With HSE06, we obtain for an interstitially incorporated O2 molecule in amorphous InGaZnO4 prepared by melt quenching at 3 K/ps (at a site beside a void where it rests at charge 0 as a triplet O2 molecule, with O bonded to Zn at 2.25 Å, and O bonded to In at 2.52 Å) (remark: a learned potential made the glass; not checked against measurements, and a related check on crystals missed; one site in one model) an effective two-electron correlation energy (U_eff) of 0.53 eV.

Calculations on V_O near the a-Al2O3/a-InGaZnO4 interface (d = 5.1 Å from interface 1 into a-Al2O3, local coordination 4 × Al) with TASK (remark: one site in one model; a nearby site is lower; a lower state of another sort isn't counted; a lower structure may be missing; the same calculation in HSE06 missed its lab check) yield a spacing of the (q/q−1) and (q+1/q) charge transition levels, U_eff = ε(q/q−1) − ε(q+1/q), at q = +1 of -0.20 eV.

With DD-PBE0, we obtain for interstitial oxygen in amorphous indium zinc oxide (In:Zn = 1:1) (peroxide dumbbell when relaxed at charge 0, O–Zn 2.12 Å and O–In 2.19 Å at one end, O–In 2.25/2.34/2.55 Å at the other) (remark: a learned potential made the glass; not checked against measurements, and a related check on crystals missed; a single hole may be bound too weakly; one site in one model; includes a lasting rearrangement of the glass) an effective two-electron correlation energy (U_eff) of -1.07 eV.

Calculations on a Si dangling bond with three Si back-bonds in the near-interface region of Si(001) covered by HfO2 (in the silicon layer, 0.7 Å away from interface 2 with HfO2, bottom (001) face) with TASK (remark: one site in one model; the same calculation in HSE06 failed its lab check) yield a spacing of the (q/q−1) and (q+1/q) charge transition levels, U_eff = ε(q/q−1) − ε(q+1/q), at q = 0 of 0.36 eV.

Calculations on V_O near the a-HfO2/a-Al2O3 interface (site with 1 Al and 2 Hf neighbors in amorphous HfO2, 1.7 Å away from interface 2) with HSE06 (remark: one site in one model; includes a wider rearrangement of the stack; the carrier is trapped on other atoms nearby; not converged with the cell's size; this method missed its lab check) yield a spacing of the (q/q−1) and (q+1/q) charge transition levels, U_eff = ε(q/q−1) − ε(q+1/q), at q = 0 of 0.01 eV.

Calculations on N_O in amorphous In-Ga-Zn-O (In:Ga:Zn = 3:1:2) (O site with bonds of 1.88 Å to Ga, 2.01 Å to Zn, and 2.10 and 2.16 Å to In before substitution) with HSE06 (relaxed in HSE06) (remark: a learned potential made the glass; not checked against measurements, and a related check on crystals missed; one site in one model; may include the glass's own relaxation) yield an effective two-electron correlation energy (U_eff) of -1.40 eV.

Calculations on interstitial O in amorphous In-Zn oxide (In:Zn = 5:1) (at a site where it rests at charge 0 as a peroxide ion, with O bonded to Zn at 1.95 Å, In at 2.36 Å, and O bonded to Zn at 2.12 Å, In at 2.15 Å) with HISS (remark: a learned potential made the glass; not checked against measurements, and a related check on crystals missed; a single hole may be bound too weakly; one site in one model) yield an effective two-electron correlation energy (U_eff) of -1.59 eV.

Calculations on a regular Si atom (as a self-trapping site) near the interface of monoclinic HfO2(001) on amorphous SiO2 (0.6 Å into the amorphous SiO2 from interface 1, at a site bonded to 4 O) with TASK (remark: one site in one model; the carrier is trapped on other atoms nearby; the same calculation in HSE06 missed its lab check) yield a spacing of the (q/q−1) and (q+1/q) charge transition levels, U_eff = ε(q/q−1) − ε(q+1/q), at q = +1 of -0.07 eV and a spacing of the (q/q−1) and (q+1/q) charge transition levels, U_eff = ε(q/q−1) − ε(q+1/q), at q = 0 of 5.04 eV.